HSE run on zinc-blende ZnTe, Bᵢ migration, charge state +1 (remark: In earlier runs, with structures that HSE06 relaxed itself, its barrier was 0.99 eV, so r2SCAN's may not suit this or the later methods; this method missed its lab check) finished: migration barrier (in all three dimensions) = 0.88 eV
RPA+ on r2SCAN's orbitals run on BeO, Cl migration by the interstitial mechanism, wurtzite, charge +1 (remark: this method missed its lab check) finished: migration barrier (within the (0 0 1) plane) = 2.08 eV
RPA+ on HSE06's orbitals run on WSe2, F migration by the interstitial mechanism, bulk 2H, charge -1 (remark: r2SCAN's barrier changed by -0.10 eV from the smaller supercell to the larger, so it may not be converged in the cell's size; this method missed its lab check) finished: migration barrier (within the (0 0 1) plane) = 1.36 eV
r²SCAN run on monoclinic HfO₂, Pᵢ migration, charge state +5 (remark: this method missed its lab check) finished: migration barrier (within the (1 0 0) plane) = 2.34 eV
HSE run on CdTe, Na migration by the interstitial mechanism, zinc-blende, charge +1 (remark: this method missed its lab check) finished: migration barrier (in all three dimensions) = 0.58 eV
HSE run on Al2O3 (C2/m), N migration by the vacancy mechanism, θ-phase, on O's site, paired with a vacancy of O, charge +1 finished: migration barrier (along [0 1 0]) = 2.97 eV, top of the highest hop in which the guest moves = 2.68 eV
CCSD(T) embedded in RPA+ run on rock-salt MgO, Agᵢ migration, charge state +1 (remark: this method missed its lab check) finished: migration barrier (in all three dimensions) = 0.11 eV
r2SCAN on a learned potential's paths run on Cu2Sb-type MnAlGe (#129), Alᵢ migration, path: the easiest finished: migration barrier = 0.89 eV
RPA+ on r2SCAN's orbitals run on hexagonal BN, Moᵢ migration, charge state +2, unpaired electrons: 2 (remark: this method missed its lab check) finished: migration barrier (within the (0 0 1) plane) = 1.57 eV
HSE run on anatase TiO₂, V_{O} migration, charge state +2 (remark: not checked against measurements) finished: migration barrier (one hop, over the second shortest distance, 2.79 Å) = 1.45 eV
r2SCAN on a learned potential's paths run on Cu3AsSe4 (I-42m), Cu migration by the interstitial mechanism, path: the easiest finished: migration barrier = 0.15 eV
HSE run on SiC (F-43m), La migration by the interstitial mechanism, 3C, charge +3 finished: migration barrier (in all three dimensions) = 3.27 eV
r²SCAN run on β-Si₃N₄, Brᵢ migration, charge state -1 (remark: this method missed its lab check) finished: migration barrier (along [0 0 1]) = 0.03 eV
HSE run on ZrSiO4 (I41/amd), C migration by the interstitial mechanism, zircon-type, charge -2 finished: migration barrier (along [1 0 0]) = 1.77 eV
RPA+ on HSE06's orbitals run on diamond-cubic Si, Moᵢ migration, charge state 0 (remark: At the highest saddle the closed shell isn't the lowest electronic state; If the spin changes on the way, to 2 unpaired electrons, the barrier in r2SCAN could be as low as 2.26 eV; If the spin changes on the way, to 2 unpaired electrons, the barrier in HSE06 could be as low as 2.20 eV; If the spin changes on the way, to 4 unpaired electrons, the barrier in r2SCAN in the smaller cell could be as low as 2.32 eV) finished: migration barrier (in all three dimensions) = 2.60 eV
r²SCAN run on InP, Al migration by the interstitial mechanism, zinc-blende, charge +1 finished: migration barrier (in all three dimensions) = 0.88 eV
HSE run on ZnSe (F-43m), Zr migration by the interstitial mechanism, zinc-blende, charge +2, unpaired electrons: 2 (remark: The search reached its limit of time before it had tried every likely hop, so a lower path is likelier than usual; If the spin changes on the way, to 0 unpaired electrons, the barrier in r2SCAN could be as low as 0.74 eV; If the spin changes on the way, to 0 unpaired electrons, the barrier in HSE06 could be as low as 0.90 eV) finished: migration barrier (in all three dimensions) = 1.47 eV
r²SCAN run on zinc-blende ZnS, Ruᵢ migration, charge state +2 (remark: If the spin changes on the way, to 2 unpaired electrons, the barrier in r2SCAN in the smaller cell could be as low as 1.80 eV; If the spin changes on the way, to 4 unpaired electrons, the barrier in r2SCAN could be as low as 1.71 eV; If the spin changes on the way, to 4 unpaired electrons, the barrier in HSE06 could be as low as 1.87 eV; this method missed its lab check) finished: migration barrier (in all three dimensions) = 2.13 eV
RPA+ on r2SCAN's orbitals run on bixbyite Sc₂O₃, migration of the N_{O}–V_{O} pair, charge state +1 (remark: this method missed its lab check) finished: migration barrier (in all three dimensions) = 1.68 eV
RPA+ on HSE06's orbitals run on rhombohedral LaAlO₃, V_{O} migration, charge state +2 (remark: not checked against measurements) finished: migration barrier (one hop, over the shortest distance, 2.68 Å) = 0.74 eV
HSE run on wurtzite ZnO (#186), Nᵢ migration, charge state +1, unpaired electrons: 2 finished: migration barrier (in all three dimensions) = 3.17 eV
r²SCAN run on GaAs (F-43m), Au migration by the interstitial mechanism, zinc-blende, charge +1 finished: migration barrier (in all three dimensions) = 0.28 eV
HSE run on monoclinic ZrO₂, Auᵢ migration, charge state +3 (remark: this method missed its lab check) finished: migration barrier (within the (1 0 0) plane) = 3.52 eV
RPA+ on HSE06's orbitals run on wurtzite GaN, Laᵢ migration, charge state +3 (remark: In r2SCAN a form with the displaced host atom further from the guest, or the host further rearranged, lies up to 0.8 eV below the lowest compact form; In earlier runs, with structures that HSE06 relaxed itself, its barrier was 0.84 eV, so r2SCAN's may not suit this or the later methods; this method missed its lab check) finished: migration barrier (within the (0 0 1) plane) = 0.87 eV
HSE run on In2O3, Cl migration by the interstitial mechanism, bixbyite, charge +1 (remark: this method missed its lab check) finished: migration barrier (in all three dimensions) = 1.46 eV
r²SCAN run on tetragonal SnO (#129), Brᵢ migration, charge state +1 finished: migration barrier (within the (0 0 1) plane) = 0.93 eV, upper bound on the migration barrier (in all three dimensions) = 2.34 eV
HSE run on ordered zinc-blende In₀.₅Ga₀.₅As (#115), Fᵢ migration, charge state -1 (remark: The lowest form's or the saddle's largest moves, in the smaller cell and then in HSE06, add up to over 0.8 Å, so HSE06's value is less sure) finished: migration barrier (within the (0 0 1) plane) = 0.66 eV
HSE run on ordered ferroelectric Hf₀.₅Zr₀.₅O₂, Cuᵢ migration, charge state +2, unpaired electrons: 1 (remark: this method missed its lab check) finished: migration barrier (along [1 0 0]) = 1.95 eV
r²SCAN run on zinc-blende GaP (#216), migration of the Si_{Ga}–V_{Ga} pair, charge state -2 finished: migration barrier (in all three dimensions) = 2.55 eV, top of the highest hop in which the guest moves = 2.55 eV
r²SCAN run on wurtzite AlN, Bᵢ migration, charge state +3 (remark: this method missed its lab check) finished: migration barrier (within the (0 0 1) plane) = 1.07 eV
r2SCAN on a learned potential's paths run on MgMoN2 (P63/mmc), Mg migration by the vacancy mechanism, charge: 2, path: the easiest finished: migration barrier = 2.17 eV
RPA+ on HSE06's orbitals run on rutile GeO₂, Agᵢ migration, charge state +2, unpaired electrons: 1 (remark: this method missed its lab check) finished: migration barrier (along [0 0 1]) = 0.32 eV